Q: What does hybrid DFT (HSE06) give for N on Ga's site in wurtzite GaN [P63mc] (net spin 1 μB at charge -1 and 2 μB at charge -2) (remark: the spin is unsure; from an extrapolated curve; such barriers missed their lab check, and real ones can be far lower)?
A: The classical hole-capture energy barrier from the crossing of the configuration-coordinate curves, initial charge -2 is 1.51 eV.

Task: estimate the DD-r2SCAN result for the Cᵢ defect in monoclinic hafnium oxide (spin-polarized, total moment 1 μB at charge state +1 and 0 μB at charge state 0) (remark: the host also self-traps holes; from an extrapolated curve; such barriers missed their lab check, and real ones can be far lower).
Answer: classical hole-capture energy barrier from the crossing of the configuration-coordinate curves, initial charge 0 1.88 eV

Q: What does hybrid DFT (HSE06) give for In on Si's site in diamond cubic Si [Fd-3m] (net spin 1 μB at charge 0 and 0 μB at charge -1) (remark: the carrier changes its orbital on the way; depends on the cell's size; from an extrapolated curve; such barriers missed their lab check, and real ones can be far lower)?
A: The classical hole-capture energy barrier from the crossing of the configuration-coordinate curves, initial charge -1 is 0.08 eV.

Task: estimate the DFT (r2SCAN) result for the Ta_Si defect in β-silicon nitride (spin-polarized, total moment 0 μB at charge state -1 and 1 μB at charge state -2) (remark: the spin is unsure; such barriers missed their lab check, and real ones can be far lower).
Answer: Eb,n (classical, CC diagram, q = -1 before capture) 0.02 eV and Marcus barrier height for electron trapping at the defect with charge -1 0.02 eV

Q: What does hybrid DFT (HSE06) give for interstitial vanadium in zinc-blende Si₀.₅Ge₀.₅ (atomically ordered alloy, net magnetization 4 μB/cell (q = +1), 3 μB/cell (q = 0), metastable structure at q = 0) (remark: a lower electronic state was found; one charge would lose its carrier to a band; the carrier changes its orbital on the way; such barriers missed their lab check, and real ones can be far lower)?
A: The Eb,n (classical, CC diagram, q = +1 before capture) is 0.04 eV.

Q: What does DFT (r2SCAN) give for a vacancy of O next to a vacancy of O in β-Ga2O3 [C2/m] (on the O site with 3 Ga neighbours at a mean 1.91 Å and the O site with 3 Ga neighbours at a mean 1.87 Å, net spin 0 μB at charge +2 and 1 μB at charge +1) (remark: one charge is never the lowest (negative U); the host also self-traps holes; such barriers missed their lab check, and real ones can be far lower)?
A: The classical hole-capture energy barrier from the crossing of the configuration-coordinate curves, initial charge +1 is 0.43 eV.

Q: What does DFT (r2SCAN) give for a nearest-neighbor V_O–Li_Zn pair in IGZO [P2/m, #10] (cation-ordered cell, O site with 3 In + 1 Zn neighbours and average bond length 2.12 Å, M = 1 μB at charge 0, M = 0 μB at charge -1) (remark: one charge is never the lowest (negative U); one charge would lose its carrier to a band; from an extrapolated curve; such barriers missed their lab check, and real ones can be far lower)?
A: The classical hole-capture energy barrier from the crossing of the configuration-coordinate curves, initial charge -1 is 0.33 eV.

Task: estimate the hybrid DFT (HSE06) result for Te on O's site in alpha-quartz SiO2 [P3221] (net spin 1 μB at charge +1 and 0 μB at charge 0) (remark: such barriers missed their lab check, and real ones can be far lower).
Answer: classical hole-capture energy barrier from the crossing of the configuration-coordinate curves, initial charge 0 1.11 eV and Eb (Marcus), hole capture, q = 0 0.99 eV

Task: estimate the DD-r2SCAN result for the Cr_Ga defect in zinc-blende gallium arsenide [F4̄3m, #216] (spin-polarized, total moment 3 μB at charge state 0 and 4 μB at charge state -1) (remark: from an extrapolated curve; such barriers missed their lab check, and real ones can be far lower).
Answer: Eb,n (classical, CC diagram, q = 0 before capture) 0.45 eV and classical hole-capture energy barrier from the crossing of the configuration-coordinate curves, initial charge -1 0.77 eV

Task: estimate the DD-r2SCAN result for the Co_Zr defect in monoclinic zirconia (spin-polarized, total moment 5 μB at charge state +2 and 4 μB at charge state +1) (remark: the same atoms are lower as another defect; the spin is unsure; the host also self-traps holes; from an extrapolated curve; such barriers missed their lab check, and real ones can be far lower).
Answer: classical hole-capture energy barrier from the crossing of the configuration-coordinate curves, initial charge +1 0.02 eV and Eb (Marcus), hole capture, q = +1 0.03 eV

Task: estimate the DD-r2SCAN result for the Irᵢ defect in 4H-silicon carbide (total spin moment of 1 μB in the +2 charge state and 0 μB in the +1 charge state, with a metastable structure in the +1 charge state) (remark: one charge is never the lowest (negative U); a lower electronic state was found; such barriers missed their lab check, and real ones can be far lower).
Answer: classical hole-capture energy barrier from the crossing of the configuration-coordinate curves, initial charge +1 0.76 eV and Eb (Marcus), hole capture, q = +1 0.37 eV

Task: estimate the DD-r2SCAN result for vanadium replacing indium in bixbyite indium oxide [Ia3̄, #206] (In site type: 6 × O at mean 2.19 Å, spin polarization 1 μB at q = +1 and 2 μB at q = 0) (remark: the carrier changes its orbital on the way; the host also self-traps holes; from an extrapolated curve; such barriers missed their lab check, and real ones can be far lower).
Answer: classical hole-capture energy barrier from the crossing of the configuration-coordinate curves, initial charge 0 0.40 eV

Task: estimate the hybrid DFT (HSE06) result for a nearest-neighbor V_Al–Be_Al pair in w-aluminum nitride (spin-polarized, total moment 2 μB at charge state +2 and 1 μB at charge state +1) (remark: the same atoms are lower as another defect; from an extrapolated curve; such barriers missed their lab check, and real ones can be far lower).
Answer: classical hole-capture energy barrier from the crossing of the configuration-coordinate curves, initial charge +1 0.00 eV

Q: What does HISS give for the Pd_Al defect in sapphire (alumina) (spin-polarized, total moment 1 μB at charge state 0 and 2 μB at charge state -1) (remark: from an extrapolated curve; such barriers missed their lab check, and real ones can be far lower)?
A: The classical hole-capture energy barrier from the crossing of the configuration-coordinate curves, initial charge -1 is 1.20 eV.